PET-OMat-S (machine-learned potential) predicts that Ga3Sb2As [P-4m2] has a volume of 27.9 Å³ per atom.
PET-OMat-S (machine-learned potential) gives GaAlBiSb [P3m1] ((1,1) superlattice) a formation energy from the elements of -0.01 eV atom⁻¹.
SCAN gives HfGe [P63/mmc] a D(E) averaged from about 0.4 eV below to about 0.4 eV above EF of 0.306 states/eV per atom.
PBE+D3(BJ) predicts that an ultrathin sheet of InTe (2L, parallel orientation, Te eclipsing Te) has an E_vac − E_CBM of 3.96 eV.
DFT-LDA gives WMoCSi [P3m1] (remark: doubtful: it includes the strain energy of another functional's geometry) a formation energy from the elements of -0.11 eV atom⁻¹.
DFT (PBE) gives ordered KPbP0.5Sb0.5 [P3m1] an average electron effective mass of 0.27 mₑ.
DFT (PBE) predicts that ZrTaMo [Cmmm] (1 + 1 superlattice) has a formation energy from the elements of 0.08 eV atom⁻¹.
vdW-DF-cx predicts that BaPbHfSnO6 [P4mm] ((1,1) superlattice) (remark: doubtful) has a direction-averaged hole mass mh (harmonic mean) of 1.681 mₑ.